Computed values

ilmenite-type magnesium metastannate / PBEsol / density: 5.592 g/cm³ / mean distance to the nearest neighbour: 2.045 Å / lattice constant a: 5.279 Å / lattice constant c: 14.10 Å / mean distance from the Sn site to its 6 nearest neighbours: 2.090 Å; vs expt.: a = 5.25, c = 14.09 Å (ilmenite, X-ray diffraction)
rock-salt MgS [Fm-3m], -2% biaxial strain in the (001) plane / PBEsol / density: 2.774 g/cm³ / mean distance to the nearest neighbour: 2.538 Å / shortest distance from S to its first shell of neighbours: 2.538 Å / longest distance from S to its first shell of neighbours: 2.619 Å / strain normal to the (001) plane: 1.104 %; vs expt.: unstrained MgS (cubic, Fm-3m): density = 2.68 g/cm³ (298 K)
rhombohedral HfMg2SiO6 [R3] / PBE / density: 5.701 g/cm³ / mean distance to the nearest neighbour: 1.895 Å / lattice constant a: 5.091 Å / lattice constant c: 13.67 Å / mean distance from the Hf site to its 6 nearest neighbours: 2.094 Å
rhombohedral Ge2SSe [R-3m] / PBE / density: 5.001 g/cm³ / mean distance to the nearest neighbour: 2.752 Å / lattice constant a: 3.919 Å / lattice constant c: 19.19 Å / mean distance from the Ge site to its 6 nearest neighbours: 2.771 Å
tetragonal Ni4CdMgO8 [I-4m2] / PBE / density: 5.511 g/cm³ / mean distance to the nearest neighbour: 1.962 Å / lattice constant a: 5.858 Å / lattice constant c: 8.772 Å / mean distance from the Mg site to its 4 nearest neighbours: 2.028 Å
trigonal BiInAgNi3 [P3m1] / PBEsol / density: 11.02 g/cm³ / mean distance to the nearest neighbour: 2.604 Å / lattice constant a: 4.409 Å / lattice constant c: 5.442 Å / mean distance from the Ag site to its 14 nearest neighbours: 2.875 Å
InAlN2 [P3m1] / PBE / density: 5.314 g/cm³ / mean distance to the nearest neighbour: 1.986 Å / lattice constant a: 3.344 Å / lattice constant c: 21.92 Å / mean distance from the Al site to its 4 nearest neighbours: 1.976 Å
ScVF6 [P-31m] / PBE+D3(BJ) / density: 2.928 g/cm³ / mean distance to the nearest neighbour: 1.975 Å / lattice constant a: 4.996 Å / lattice constant c: 5.507 Å / mean distance from the F site to its 2 nearest neighbours: 2.009 Å
orthorhombic Sc2YLuO6 [Imm2] / r2SCAN / density: 6.029 g/cm³ / mean distance to the nearest neighbour: 2.100 Å / lattice constant a: 5.598 Å / lattice constant b: 8.103 Å / lattice constant c: 5.461 Å / mean distance from the Sc site to its 6 nearest neighbours: 2.096 Å
rhombohedral ZnSnTeSe [R3m] / PBE / density: 5.602 g/cm³ / mean distance to the nearest neighbour: 2.738 Å / lattice constant a: 4.235 Å / lattice constant c: 44.74 Å / mean distance from the Zn site to its 3 nearest neighbours: 2.546 Å
cubic Ru (ruthenium) [Fm-3m] / PBEsol / density: 12.54 g/cm³ / mean distance to the nearest neighbour: 2.665 Å / lattice constant a: 3.769 Å / mean distance from the Ru site to its 12 nearest neighbours: 2.665 Å; vs expt.: Ru (hcp, P63/mmc): density = 12.2 g/cm³ (293 K)
tetragonal TiPbO2Te [P4/mmm] / PBE / density: 7.261 g/cm³ / mean distance to the nearest neighbour: 2.378 Å / lattice constant a: 4.121 Å / lattice constant c: 5.584 Å / mean distance from the Te site to its 6 nearest neighbours: 2.873 Å